Simulation summary

Al5 S4 Se1 [Immm, orthorhombic] | HSE06 | volume: 17.6 Å³ per atom
ZrRu3N4 [Cmmm], at 6 GPa | PBEsol | volume: 9.8 Å³ per atom
MnCu₃Zn₄ intermetallic [P4/mmm, tetragonal], under biaxial strain of -1.5% in the (100) plane | PBEsol | volume: 12.3 Å³ per atom
C16H15 [P-1], at 1.5 GPa | rVV10 | volume: 7.9 Å³ per atom